Simulation summary

1. EuF3 (space group P-3m1): r2SCAN meta-GGA nearest-neighbour Eu–F distance 2.22 Å